Calculated properties

Q: What does r2SCAN give for a carbon substitutional on oxygen (C_O) in ordered Hf₀.₅Zr₀.₅O₂ (No. 7) (2Hf+2Zr-coordinated O site (mean 2.19 Å), net spin polarization 0 μB in the +4 charge state and 1 μB in the +3 charge state, +4 state taken in its metastable configuration) (remark: it has rearranged away from the named sites; the host also self-traps holes; such barriers missed their lab check, and real ones can be far lower)?
A: The classical capture barrier from the configuration-coordinate curves (hole capture at charge +3) is 0.02 eV and the Marcus capture barrier (hole capture at charge +3) is 0.02 eV.

Task: estimate the r2SCAN result for Sb on Hf's site in HfSiO4 (I41/amd) (net spin 1 μB at charge -2 and 0 μB at charge -3) (remark: one charge is never the lowest (negative U); a lower electronic state was found; one vibration describes it poorly; such barriers missed their lab check, and real ones can be far lower).
Answer: classical capture barrier from the configuration-coordinate curves (electron capture at charge -2) 0.70 eV, Marcus capture barrier (electron capture at charge -2) 0.30 eV and Marcus capture barrier (hole capture at charge -3) 1.82 eV

Task: estimate the r2SCAN result for a calcium–vacancy defect pair (Ca_Ga–v_Ga) in β-Ga₂O₃ (No. 12) (4-fold O-coordinated Ga site (mean distance 1.84 Å) and 4-fold O-coordinated Ga site (mean distance 1.84 Å), total magnetic moment 3 μB for q = +3 and 4 μB for q = +2) (remark: it has rearranged away from the named sites; the same atoms are lower as another defect; the spin is unsure; one charge is never the lowest (negative U); one vibration describes it poorly; one charge would lose its carrier to a band; from an extrapolated curve; such barriers missed their lab check, and real ones can be far lower).
Answer: classical capture barrier from the configuration-coordinate curves (electron capture at charge +3) 0.00 eV and Marcus capture barrier (electron capture at charge +3) 0.00 eV

Q: What does r2SCAN give for a boron–magnesium defect pair (B_C–Mg_Si) in 4H-SiC (on the quasi-cubic site of C and the quasi-cubic site of Si, net spin 1 μB at charge +2 and 2 μB at charge +1) (remark: it has rearranged away from the named sites; one charge is never the lowest (negative U); the same atoms are lower as another defect; from an extrapolated curve; such barriers missed their lab check, and real ones can be far lower)?
A: The classical capture barrier from the configuration-coordinate curves (electron capture at charge +2) is 0.67 eV and the classical capture barrier from the configuration-coordinate curves (hole capture at charge +1) is 0.43 eV.